Within r2SCAN+rVV10 shifted to the HSE06 gap, K3NbS4 (space group No. 62) is found to have a static index of refraction (electronic only) of 2.09, a clamped-ion dielectric permittivity ε(∞) of 4.35, a refractive index n (λ = 589 nm) of 2.21, a birefringence in the long-wavelength limit of 0.034, an optical birefringence at 589 nm of 0.043 and an Abbe value of 11. Cu6FeO8 (space group Fm-3m) was studied in r2SCAN+U, where its imaginary part of the dielectric constant due to interband transitions at 3 eV equals 3.4 and its imaginary part of the dielectric constant due to interband transitions at 5 eV equals 2.9. CuFeCl4 (space group P-42c) was studied in r2SCAN+U+rVV10 shifted to the HSE06 gap, where its static index of refraction (electronic only) equals 2.18, its clamped-ion dielectric permittivity ε(∞) equals 4.73, its refractive index n (λ = 589 nm) equals 3.81, its birefringence in the long-wavelength limit equals 0.189, its optical birefringence at 589 nm equals 1.319 and its photon energy hν at the 1 per micron onset of direct absorption equals 2.02 eV. Bi2SeCl (space group No. 166) was studied in r2SCAN+rVV10, where its volume equals 32 A^3/atom. YZr2Nb (space group No. 123) was studied in r²SCAN, where its g(EF) equals 1.17 per eV per atom. Ag5InSn2 (space group No. 139) was studied in r²SCAN, where its 11 component of the elastic stiffness tensor in Voigt notation equals 103 GPa, its 12 component of the elastic stiffness tensor in Voigt notation equals 68.9 GPa, its 13 component of the elastic stiffness tensor in Voigt notation equals 66.1 GPa, its 33 component of the elastic stiffness tensor in Voigt notation equals 103 GPa, its 44 component of the elastic stiffness tensor in Voigt notation equals 8.3 GPa and its 66 component of the elastic stiffness tensor in Voigt notation equals 20.8 GPa. Within r²SCAN, Ho2Pt (space group Pnma) is found to have an imaginary part of the dielectric constant due to interband transitions at 3 eV of 7.9 and an imaginary part of the dielectric constant due to interband transitions at 5 eV of 9.4. Within r²SCAN, Y3HfRu4 (space group P4/mmm) is found to have a number of 4d electrons per yttrium atom in filled states of 2.1, a normalized first moment of the occupied Y 4d projected density of states about EF of -1.85 eV, a number of 5d electrons per hafnium atom in filled states of 2.8, a normalized first moment of the occupied Hf 5d projected density of states about EF of -2.34 eV, a number of 4d electrons per ruthenium atom in filled states of 7.5 and a normalized first moment of the occupied Ru 4d projected density of states about EF of -1.63 eV.